Simulation summary

compound	system	functional	remark	ΔE_vac relative to the adsorbate-free surface [eV]
amino-functionalized (001) facet of monoclinic-phase HfO₂, carrying 3.8 NH₂ bridges and 3.8 OH bridges per nm²	intact adsorbed hexafluoroacetylacetone (enol), coverage = 0.95/nm2	r2SCAN on r2SCAN+rVV10 geometries	the surface is metastable, as it has a lower form; at best metastable, as a reacted form is lower; a bond of the surface opens	1.13